Compound  Space group  Functional  Result
NbFeP  Pnma  r2SCAN meta-GGA  electron phonon coupling lambda 0.14; three lowest branches share of lambda 12 %; superconducting temperature 0.00 K; superconducting temperature anisotropic 0.00 K; Sommerfeld coefficient with phonon enhancement 2.0 mJ/(K² mol of formula units); states of both spins at Fermi level 0.25 per eV per atom
Ti3TaAl2C2  P3m1, No. 156  PBEsol + SOC  electron phonon coupling lambda 0.20; three lowest branches share of lambda 21 %; superconducting temperature 0.00 K; superconducting temperature anisotropic 0.00 K; Sommerfeld coefficient with phonon enhancement 8.5 mJ/(K² mol of formula units); states of both spins at Fermi level 0.37 per eV per atom
IrPdB  Fdd2, No. 43  r2SCAN meta-GGA  electron phonon coupling lambda 0.38; three lowest branches share of lambda 30 %; superconducting temperature 0.16 K; superconducting temperature anisotropic 0.17 K; superconducting temperature by McMillan's formula 0.18 K; superconducting temperature by Allen and Dynes formula 0.18 K
Ti3ZnC  Pm-3m  r2SCAN meta-GGA  electron phonon coupling lambda 0.31; three lowest branches share of lambda 21 %; superconducting temperature 0.00 K; superconducting temperature anisotropic 0.00 K; Sommerfeld coefficient with phonon enhancement 9.0 mJ/(K² mol of formula units); states of both spins at Fermi level 0.58 per eV per atom
NiBi2  C2/m, No. 12  r2SCAN meta-GGA  electron phonon coupling lambda 0.52; three lowest branches share of lambda 27 %; superconducting temperature 0.74 K; superconducting temperature anisotropic 0.84 K; superconducting temperature by McMillan's formula 0.85 K; superconducting temperature by Allen and Dynes formula 0.86 K
NbCoSi  Pnma, No. 62  r2SCAN meta-GGA  electron phonon coupling lambda 0.11; three lowest branches share of lambda 9 %; superconducting temperature 0.00 K; superconducting temperature anisotropic 0.00 K; Sommerfeld coefficient with phonon enhancement 2.0 mJ/(K² mol of formula units); states of both spins at Fermi level 0.25 per eV per atom
ScTe4  P4/mcc  r2SCAN meta-GGA  electron phonon coupling lambda 0.64; three lowest branches share of lambda 21 %; superconducting temperature 2.0 K; superconducting temperature anisotropic 2.1 K; superconducting temperature by McMillan's formula 2.3 K; superconducting temperature by Allen and Dynes formula 2.3 K
La3InGa2  P4/mmm, No. 123  r2SCAN meta-GGA  electron phonon coupling lambda 0.36; three lowest branches share of lambda 40 %; superconducting temperature 0.00 K; superconducting temperature anisotropic 0.00 K; Sommerfeld coefficient with phonon enhancement 8.0 mJ/(K² mol of formula units); states of both spins at Fermi level 0.42 per eV per atom
SmPd2Ge2  I4/mmm, No. 139  r2SCAN meta-GGA  electron phonon coupling lambda 0.51; three lowest branches share of lambda 43 %; superconducting temperature without 4f moments 0.87 K; superconducting temperature anisotropic without 4f moments 0.97 K; superconducting temperature by McMillan's formula without 4f moments 1.0 K; superconducting temperature by Allen and Dynes formula without 4f moments 1.0 K
Fe3Co  P4/mmm, No. 123  DFT (PBEsol)  electron phonon coupling lambda (carriers by spin, minority) 0.29; transport electron phonon coupling (carriers by spin, minority) 0.29
dihafnium selenide  P6_3/mmc, No. 194  r2SCAN meta-GGA  electron phonon coupling lambda 0.26; three lowest branches share of lambda 48 %; superconducting temperature 0.00 K; superconducting temperature anisotropic 0.00 K; Sommerfeld coefficient with phonon enhancement 3.3 mJ/(K² mol of formula units); states of both spins at Fermi level 0.37 per eV per atom
NbCu2  P6/mmm, No. 191  r2SCAN meta-GGA  electron phonon coupling lambda 0.19; three lowest branches share of lambda 39 %; superconducting temperature 0.00 K; superconducting temperature anisotropic 0.00 K; Sommerfeld coefficient with phonon enhancement 2.1 mJ/(K² mol of formula units); states of both spins at Fermi level 0.25 per eV per atom